| formula | space group | theory | direct absorption edge (α = 1 μm⁻¹) [eV] | calculated onset–gap separation (E$_{onset}$ − E$_{gap}$) [eV] | direct absorption edge (α = 10 μm⁻¹) [eV] | direct absorption coefficient at 589 nm [per μm] | theoretical maximum power conversion efficiency of a 0.5 μm thick solar cell from direct absorption [%] |
|---|---|---|---|---|---|---|---|
| CrSiF6 | P-1 | r2SCAN+U shifted to the HSE06 gap | 4.20 | 0.04 | 9.35 | 0.00 | 0.0 |
| plutonium oxybromide (PuOBr) | P4/nmm | r2SCAN shifted to the HSE06 gap | 2.86 | 0.00 | 3.01 | 0.00 | 6.3 |
| Rb$_2$Eu(CO$_3$)$_2$ | R$\bar{3}$m | r2SCAN shifted to the HSE06 gap | 3.10 | 0.34 | 4.06 | 0.00 | 3.5 |
| BaCoNb$_2$O$_8$ | P$\bar{1}$ | r2SCAN+U shifted to the HSE06 gap | 3.08 | 0.06 | 3.17 | 0.00 | 3.8 |
| Cs$_2$ScGaS$_4$ | Fddd | r2SCAN+rVV10 shifted to the HSE06 gap | 4.36 | 0.48 | 4.64 | 0.00 | 0.0 |
| Cs$_2$PdBr$_2$F$_2$ | Pmm2 | r2SCAN+rVV10 shifted to the HSE06 gap | 3.33 | 0.36 | 4.36 | 0.00 | 1.8 |
| K$_2$LiSbBr$_6$ | R$\bar{3}$ | r2SCAN+rVV10 shifted to the HSE06 gap | 3.56 | 0.20 | 3.69 | 0.00 | 0.9 |
| lanthanum vanadate (LaVO$_4$) | I4$_1$/a | r2SCAN shifted to the HSE06 gap | 4.84 | 0.15 | 4.95 | 0.00 | 0.0 |
| Rb$_3$KFe$_2$O$_8$ | P$\bar{3}$m1 | r2SCAN+U shifted to the HSE06 gap | 3.59 | 0.00 | 3.75 | 0.00 | 0.9 |
| SrCuSF | P4/nmm | r2SCAN shifted to the HSE06 gap | 2.93 | 0.05 | 3.89 | 0.00 | 5.1 |
| ScRhF$_6$ | R$\bar{3}$ | r2SCAN shifted to the HSE06 gap | 4.39 | 0.07 | 6.79 | 0.00 | 0.0 |
| Rb2CdI2Cl2 | Ama2 | r2SCAN+rVV10 shifted to the HSE06 gap | 4.54 | 0.04 | 4.98 | 0.00 | 0.0 |
| Tl$_2$MnI$_2$Br$_2$ | C2/m | r2SCAN+U+rVV10 shifted to the HSE06 gap | 3.67 | 0.34 | 4.10 | 0.00 | 0.7 |
| TlBeGaCl4 | P21/m | r2SCAN+rVV10 shifted to the HSE06 gap | 4.09 | 0.18 | 4.71 | 0.00 | 0.0 |
| Na$_2$Y$_2$HfS$_6$ | C2/m | r2SCAN shifted to the HSE06 gap | 3.59 | 0.65 | 3.83 | 0.00 | 0.8 |
| C$_{12}$H$_8$CoN$_4$O$_2$ | P2$_1$/c | r2SCAN+rVV10 shifted to the HSE06 gap | 3.10 | 0.13 | 3.42 | 0.00 | 3.3 |
| TlMn$_2$SbCl$_8$ | C2/m | r2SCAN+U+rVV10 shifted to the HSE06 gap | 3.57 | 0.36 | 3.87 | 0.00 | 1.4 |
| Rb$_2$Pb(SeO$_3$)$_2$ | R$\bar{3}$m | r2SCAN shifted to the HSE06 gap | 4.85 | 0.52 | 5.08 | 0.00 | 0.0 |
| gallium vanadate (GaVO$_4$) | Pnc2 | r2SCAN shifted to the HSE06 gap | 3.50 | 0.09 | 3.56 | 0.00 | 1.2 |
| CoH10As4O16 | P-1 | r2SCAN+U+rVV10 shifted to the HSE06 gap | 5.27 | 1.02 | 6.32 | 0.00 | 0.0 |
| B$_8$O | P2$_1$/m | r2SCAN shifted to the HSE06 gap | 3.78 | 0.38 | 4.68 | 0.00 | 0.4 |
| K$_2$Ge$_4$O$_7$ | P$\bar{3}$m1 | r2SCAN shifted to the HSE06 gap | 4.67 | 0.31 | 4.77 | 0.00 | 0.0 |
| KSnO(AsO4) | Pna21 | r2SCAN shifted to the HSE06 gap | 4.94 | 0.67 | 5.85 | 0.00 | 0.0 |
| Ta$_2$NbO$_7$F | Cmmm | r2SCAN shifted to the HSE06 gap | 4.03 | 0.82 | 4.28 | 0.00 | 0.0 |
| NaCo(SO4)F·2H2O | P21/m | r2SCAN+U shifted to the HSE06 gap | 5.65 | 0.55 | 7.21 | 0.00 | 0.0 |
| Mg$_3$Ni$_5$O$_8$ | R$\bar{3}$m | r2SCAN+U shifted to the HSE06 gap | 4.94 | 0.30 | 5.14 | 0.00 | 0.0 |
| GdBrCl$_2$ | C2/m | r2SCAN+rVV10 shifted to the HSE06 gap | 5.66 | 0.37 | 5.76 | 0.00 | 0.0 |
| La$_3$NpO$_4$Cl$_4$ | P4mm | r2SCAN shifted to the HSE06 gap | 2.95 | 0.25 | 6.98 | 0.00 | 4.0 |
| C$_{27}$H$_{18}$Br$_2$ | C2 | r2SCAN+rVV10 shifted to the HSE06 gap | 4.05 | 0.00 | 4.10 | 0.00 | 0.0 |
| NiPt(NH$_3$)$_4$(C$_2$O$_4$)$_2$·4H$_2$O | I222 | r2SCAN+U+rVV10 shifted to the HSE06 gap | 4.92 | 0.30 | 5.79 | 0.00 | 0.0 |
| Cu$_3$Fe$_2$(SeO$_3$)$_6$ | P2$_1$/c | r2SCAN+U shifted to the HSE06 gap | 3.42 | 0.01 | 3.48 | 0.00 | 1.5 |
| GdLu(PO$_4$)$_2$ | I$\bar{4}$m2 | r2SCAN shifted to the HSE06 gap | 7.92 | 0.05 | 9.38 | 0.00 | 0.0 |